First-principles data

According to LDA, a neutral native Ag interstitial in rocksalt AgCl (Fm-3m) (calculated in a cell of 32 atoms) has a calculated widest gap near the Fermi level of 0.283 eV and a calculated gap between filled and empty levels of 0.000 eV. Experiment gives undoped AgCl (Fm-3m) a band gap of 3.2 eV (indirect). At the PBEsol level, KCuS2 (Cmcm) shows an elastic Debye temperature of 193.9 K. According to PET-OMAD-S+D3(BJ) (machine-learned potential), the (100) surface of In2GaP2As (Imm2) (8.2 Å film) has a surface energy of 0.9 J/m². According to PBEsol, vacancy-ordered double perovskite WCs2Cl6 (110) (10.7 Å thin film) has a density of states within about 0.2 eV of the Fermi level of 1.466 states/eV per atom. At the PBE level, Li4Mg3Bi (Im-3m) shows a density of states within about 0.4 eV of the Fermi level of 0.324 states/eV per atom, a shear modulus (Hill average) of 18.86 GPa, a Young's modulus (Hill average) of 46.24 GPa, a highest zone-centre vibration of the computed cell of 314.5 cm⁻¹, a Poisson's ratio (Hill average) of 0.226 and a longitudinal speed of sound in a polycrystal of 4.120 km/s. According to HSE06, matlockite-type BaHCl (100) (4.4 Å thin film) has a calculated band gap of 5.1 eV. According to r2SCAN, AlNaSi (100) (P4/nmm) (12.3 Å thin film) has an electron affinity of 3.3 eV. At the PBEsol level, the (110) face of coloradoite (HgTe) (4.6 Å thin film) shows a mean distance to the nearest neighbour of 2.743 Å, a distance between the film's outermost nuclei of 2.816 Å and a shortest distance between two atoms of 2.743 Å. At the r²SCAN+D3(BJ) level, a 2D slab of Bi2S3 (R-3m) (1-layer) shows an electron affinity of 5.2 eV. At the PBE+D4 level, AlN (110) (Fm-3m) (11.5 Å thin film) (remark: doubtful: it includes the strain energy of another functional's geometry) shows a surface energy of 3.7 J/m². According to r2SCAN, Mn on the Al site (site 2 of 3) in ordered Ga0.5Al0.5N (P3m1) (site fraction 1/12) has a net spin moment of the cell of 3.998 μB and a largest spin moment on one atom of 3.598 μB. According to PBEsol, a neutral vacancy on the In sublattice (site 1 of 3) in AlIn5N6 (R3) (calculated in a cell of 24 atoms) has a mean outward shift of the defect site's first shell of neighbours of 0.295 Å and a largest shift of a host atom of 0.338 Å.